| crystal | case | method | remark | result |
|---|---|---|---|---|
| indium gallium oxide (amorphous, 3 In per 1 Ga) | O atom (bonded to 2 In and 1 Ga; 3.12 Å from the defect) at an O vacancy (charge 0; the missing O was bonded to 2 In and 1 Ga; nearest metals In at 1.6 Å, Ga at 1.6 Å, In at 2.3 Å, In at 3.2 Å and Ga at 3.5 Å) | LAK on r2SCAN geometries | such values missed their lab check; a learned potential made the glass | quadrupole coupling C_Q of ¹⁷O 3.04 MHz |
| indium zinc oxide (amorphous, 1 In per 1 Zn) | O atom (bonded to 3 In and 1 Zn; 3.99 Å from the defect) at interstitial H (charge +1; as a hydroxyl; nearest metals Zn at 2.5 Å, In at 2.6 Å, In at 2.6 Å, In at 2.7 Å and In at 3.1 Å) | DFT-r2SCAN | such values missed their lab check; a learned potential made the glass; includes a lasting rearrangement of the glass | quadrupole coupling C_Q of ¹⁷O 2.23 MHz; field-gradient asymmetry η 0.56 |
| amorphous In-Ga-Zn oxide (In:Ga:Zn = 1:1:2) | O atom (bonded to 1 In, 2 Ga and 1 Zn; 3.21 Å from the defect) at an O vacancy (charge 0; the missing O was bonded to 1 In and 2 Zn; nearest metals Zn at 1.6 Å, Zn at 1.6 Å, In at 2.1 Å, Zn at 2.8 Å and In at 3.0 Å) | LAK on r2SCAN geometries | such values missed their lab check; a learned potential made the glass | quadrupole coupling C_Q of ¹⁷O 1.94 MHz |
| low-density amorphous InGaZnO₄ (5.53 g/cm³) | O atom (bonded to 1 In, 2 Ga and 1 Zn; 2.90 Å from the defect) at two interstitial H from a split H2 (charge 0; as one H on metal and a hydroxyl; the metals nearest to either H are Zn at 1.6 Å, Ga at 2.4 Å, Zn at 2.5 Å, Ga at 2.6 Å and Zn at 2.7 Å) | DFT-r2SCAN | such values missed their lab check; a learned potential made the glass | quadrupole coupling C_Q of ¹⁷O -2.54 MHz; field-gradient asymmetry η 0.61 |
| indium zinc oxide (amorphous, 5 In per 1 Zn) | O atom (bonded to 4 In at 2.10 to 2.34 Å), non-defective cell, melt-quench realization 6 | DFT-r2SCAN | such values missed their lab check; a learned potential made the glass | quadrupole coupling C_Q of ¹⁷O -2.13 MHz; field-gradient asymmetry η 0.76 |
| gallium zinc oxide (amorphous, 2 Ga per 1 Zn) | O atom (bonded to 2 Ga and 1 Zn; 3.84 Å from the defect) at an O vacancy (charge +2; the missing O was bonded to 3 Ga; nearest metals Ga at 2.3 Å, Ga at 2.4 Å, Ga at 2.7 Å, Zn at 2.9 Å and Ga at 3.1 Å) | LAK on r2SCAN geometries | such values missed their lab check; a learned potential made the glass; includes a lasting rearrangement of the glass | quadrupole coupling C_Q of ¹⁷O -4.69 MHz |
| amorphous In-Ga oxide (In:Ga = 1:5) | O atom (of a hydroxyl; neighbours Ga at 1.89 Å (which has 4 O), Ga at 2.03 Å (6 O); H at 0.974 Å; 0.97 Å from the defect) at interstitial H (charge +1; as a hydroxyl; nearest metals Ga at 2.3 Å, Ga at 2.5 Å, Ga at 2.5 Å, Ga at 2.7 Å and Ga at 3.2 Å) | LAK on r2SCAN geometries | such values missed their lab check; a learned potential made the glass; the sign means little, as η is near 1 | quadrupole coupling C_Q of ¹⁷O 6.89 MHz; field-gradient asymmetry η 0.91 |
| amorphous In-Ga oxide (In:Ga = 1:1) | O atom (bonded to 1 In and 2 Ga at 1.85 to 2.20 Å), defect-free, quenched sample 8 | DFT-r2SCAN | such values missed their lab check; a learned potential made the glass | quadrupole coupling C_Q of ¹⁷O 5.64 MHz; field-gradient asymmetry η 0.29 |
| amorphous InGaZnO_x (In/Ga/Zn molar ratio 2/3/1) | O atom (bonded to 3 In; 3.32 Å from the defect) at interstitial H (charge -1; as H on metal; nearest metals In at 1.9 Å, In at 1.9 Å, In at 2.8 Å, Ga at 3.0 Å and Ga at 3.1 Å) | HSE06 on r2SCAN geometries | such values missed their lab check; a learned potential made the glass; usually not the lowest form at this charge; includes a lasting rearrangement of the glass | quadrupole coupling C_Q of ¹⁷O 5.34 MHz |
| amorphous Ga-Zn oxide (Ga:Zn = 1:5) | O atom (bonded to 4 Zn; 3.22 Å from the defect) at an O vacancy (charge 0; the missing O was bonded to 1 Ga and 3 Zn; nearest metals Zn at 1.5 Å, Zn at 1.6 Å, Zn at 1.6 Å, Ga at 2.6 Å and Zn at 3.2 Å) | DFT-r2SCAN | such values missed their lab check; a learned potential made the glass | quadrupole coupling C_Q of ¹⁷O -2.03 MHz; field-gradient asymmetry η 0.82 |
| amorphous Ga2O3 | O atom (bonded to 3 Ga; 3.87 Å from the defect) at interstitial H (charge -1; as H on metal; nearest metals Ga at 1.6 Å, Ga at 2.0 Å, Ga at 2.7 Å, Ga at 2.9 Å and Ga at 2.9 Å) | DFT-r2SCAN | such values missed their lab check; a learned potential made the glass; usually not the lowest form at this charge | quadrupole coupling C_Q of ¹⁷O 4.21 MHz; field-gradient asymmetry η 0.82 |
| amorphous InGaZnO_x (In/Ga/Zn molar ratio 3/1/2) | O atom (bonded to 2 In and 2 Zn; 2.67 Å from the defect) at an O vacancy (charge 0; the missing O was bonded to 3 In and 1 Ga; nearest metals In at 1.9 Å, In at 2.1 Å, In at 2.3 Å, Ga at 2.9 Å and Zn at 3.3 Å) | HSE06 on r2SCAN geometries | such values missed their lab check; a learned potential made the glass | quadrupole coupling C_Q of ¹⁷O 2.41 MHz |
| amorphous InGaZnO_x (In/Ga/Zn molar ratio 1/3/2) | O atom (bonded to 3 Ga; 1.54 Å from the defect) at an O vacancy (charge +2; the missing O was bonded to 2 Ga; nearest metals Ga at 1.6 Å, Ga at 2.7 Å, Zn at 2.8 Å, Ga at 3.1 Å and In at 3.5 Å) | LAK on r2SCAN geometries | such values missed their lab check; a learned potential made the glass; includes a lasting rearrangement of the glass | quadrupole coupling C_Q of ¹⁷O 5.29 MHz |
| amorphous InGaZnO_x (In/Ga/Zn molar ratio 1/2/1) | O atom (bonded to 2 Ga and 1 Zn at 1.87 to 1.93 Å), non-defective cell, melt-quench realization 7 | DFT-r2SCAN | such values missed their lab check; a learned potential made the glass | quadrupole coupling C_Q of ¹⁷O 4.82 MHz; field-gradient asymmetry η 0.59 |
| gallium zinc oxide (amorphous, 1 Ga per 2 Zn) | O atom (bonded to 4 Zn; 3.19 Å from the defect) at interstitial H (charge -1; as a hydroxyl; nearest metals Ga at 2.4 Å, Zn at 2.5 Å, Zn at 2.5 Å, Zn at 2.7 Å and Zn at 2.7 Å) | HSE06 on r2SCAN geometries | such values missed their lab check; a learned potential made the glass; metals trap two of the electrons, and in HSE06 such forms are almost never as stable as charge +1; includes a lasting rearrangement of the glass | quadrupole coupling C_Q of ¹⁷O 3.37 MHz |
| In₂O₃ in the amorphous state | O atom (bonded to 3 In at 2.05 to 2.09 Å), non-defective cell, melt-quench realization 6 | DFT-r2SCAN | such values missed their lab check; a learned potential made the glass | quadrupole coupling C_Q of ¹⁷O 4.57 MHz; field-gradient asymmetry η 0.70 |
| amorphous InGaZnO_x (In/Ga/Zn molar ratio 3/1/1) | O atom (bonded to 1 In and 3 Zn; 3.29 Å from the defect) at an O vacancy holding one H (charge -1; as H on metal; the missing O was bonded to 2 In and 2 Zn; nearest metals Zn at 1.8 Å, Zn at 1.9 Å, In at 2.1 Å, In at 2.6 Å and Zn at 3.7 Å) | DFT-r2SCAN | such values missed their lab check; a learned potential made the glass; it may ionize in a larger cell; metals trap two of the electrons, and in HSE06 such forms are almost never as stable as charge +1 | quadrupole coupling C_Q of ¹⁷O 1.14 MHz; field-gradient asymmetry η 0.30 |
| amorphous In-Ga-Zn oxide (In:Ga:Zn = 5:1:6) | O atom (bonded to 2 In and 2 Zn; 2.97 Å from the defect) at an O vacancy holding two H (charge +2; as one H on metal and a hydroxyl; the missing O was bonded to 4 Zn; nearest metals Zn at 1.9 Å, Zn at 1.9 Å, Zn at 2.0 Å, Zn at 2.0 Å and Ga at 3.6 Å) | DFT-r2SCAN | such values missed their lab check; a learned potential made the glass | quadrupole coupling C_Q of ¹⁷O 2.97 MHz; field-gradient asymmetry η 0.83 |
| indium zinc oxide (amorphous, 1 In per 2 Zn) | O atom (bonded to 1 In and 3 Zn; 2.98 Å from the defect) at an O vacancy holding two H (charge 0; as two H on metals; the missing O was bonded to 2 In and 2 Zn; nearest metals In at 2.1 Å, Zn at 2.2 Å, Zn at 2.4 Å, In at 2.8 Å and Zn at 3.0 Å) | LAK on r2SCAN geometries | such values missed their lab check; a learned potential made the glass; includes a lasting rearrangement of the glass | quadrupole coupling C_Q of ¹⁷O -2.25 MHz |
| indium gallium oxide (amorphous, 1 In per 2 Ga) | O atom (bonded to 2 In and 2 Ga; 2.71 Å from the defect) at interstitial H (charge +1; as a hydroxyl; nearest metals Ga at 2.4 Å, Ga at 2.4 Å, Ga at 3.0 Å, Ga at 3.1 Å and In at 3.4 Å) | HSE06 on r2SCAN geometries | such values missed their lab check; a learned potential made the glass | quadrupole coupling C_Q of ¹⁷O -2.13 MHz |
| amorphous InGaZnO_x (In/Ga/Zn molar ratio 2/1/3) | O atom (bonded to 2 Ga and 1 Zn at 1.84 to 2.15 Å), non-defective cell, melt-quench realization 3 | HSE06 on r2SCAN geometries | such values missed their lab check; a learned potential made the glass | quadrupole coupling C_Q of ¹⁷O -4.46 MHz |
| indium zinc oxide (amorphous, 1 In per 3 Zn) | O atom (bonded to 2 In and 1 Zn at 1.95 to 2.13 Å), non-defective cell, melt-quench realization 6 | DFT-r2SCAN | such values missed their lab check; a learned potential made the glass | quadrupole coupling C_Q of ¹⁷O 3.91 MHz; field-gradient asymmetry η 0.82 |
| amorphous InGaZnO_x (In/Ga/Zn molar ratio 3/2/1) | O atom (bonded to 3 In at 2.05 to 2.28 Å), non-defective cell, melt-quench realization 5 | HSE06 on r2SCAN geometries | such values missed their lab check; a learned potential made the glass | quadrupole coupling C_Q of ¹⁷O 5.24 MHz |
| gallium zinc oxide (amorphous, 5 Ga per 1 Zn) | O atom (bonded to 2 Ga and 2 Zn; 2.96 Å from the defect) at an O vacancy (charge +2; the missing O was bonded to 3 Ga; nearest metals Ga at 2.0 Å, Ga at 2.2 Å, Ga at 2.2 Å, Ga at 3.1 Å and Ga at 3.6 Å) | LAK on r2SCAN geometries | such values missed their lab check; a learned potential made the glass; the sign means little, as η is near 1 | quadrupole coupling C_Q of ¹⁷O 3.42 MHz |
| amorphous InGaZnO_x (In/Ga/Zn molar ratio 5/1/3) | O atom (bonded to 3 In and 1 Zn; 3.22 Å from the defect) at interstitial H (charge -1; as a hydroxyl; nearest metals In at 2.5 Å, In at 2.6 Å, In at 2.6 Å, Ga at 2.7 Å and Zn at 3.0 Å) | HSE06 on r2SCAN geometries | such values missed their lab check; a learned potential made the glass; it may ionize in a larger cell; metals trap two of the electrons, and in HSE06 such forms are almost never as stable as charge +1 | quadrupole coupling C_Q of ¹⁷O 1.97 MHz |
| amorphous In-Ga oxide (In:Ga = 2:1) | O atom (bonded to 2 In and 1 Ga at 1.87 to 2.13 Å), defect-free, quenched sample 6 | HSE06 on r2SCAN geometries | such values missed their lab check; a learned potential made the glass | quadrupole coupling C_Q of ¹⁷O 5.17 MHz |
| amorphous InGaZnO_x (In/Ga/Zn molar ratio 4/2/3) | O atom (bonded to 2 In and 1 Ga; 3.72 Å from the defect) at an O vacancy holding one H (charge -1; as H on metal; the missing O was bonded to 3 In and 1 Zn; nearest metals In at 2.0 Å, In at 2.0 Å, Zn at 2.3 Å, In at 2.7 Å and Zn at 3.2 Å) | DFT-r2SCAN | such values missed their lab check; a learned potential made the glass; it may ionize in a larger cell; metals trap two of the electrons, and in HSE06 such forms are almost never as stable as charge +1 | quadrupole coupling C_Q of ¹⁷O 5.11 MHz; field-gradient asymmetry η 0.13 |
| amorphous InGaZnO_x (In/Ga/Zn molar ratio 1/4/1) | O atom (bonded to 2 In and 2 Ga; 2.75 Å from the defect) at an O vacancy (charge 0; the missing O was bonded to 1 In and 3 Ga; nearest metals Ga at 1.5 Å, Ga at 2.0 Å, Ga at 2.4 Å, In at 2.5 Å and Ga at 3.2 Å) | DFT-r2SCAN | such values missed their lab check; a learned potential made the glass; the sign means little, as η is near 1 | quadrupole coupling C_Q of ¹⁷O -3.22 MHz; field-gradient asymmetry η 0.97 |
| indium zinc oxide (amorphous, 1 In per 5 Zn) | O atom (bonded to 2 In and 2 Zn; to 2 In and 1 Zn without the defect; 3.75 Å from the defect) at interstitial H (charge +1; as a hydroxyl; nearest metals Zn at 2.4 Å, Zn at 2.4 Å, Zn at 2.5 Å, In at 2.7 Å and Zn at 2.7 Å) | DFT-r2SCAN | such values missed their lab check; a learned potential made the glass | quadrupole coupling C_Q of ¹⁷O -3.17 MHz; field-gradient asymmetry η 0.35 |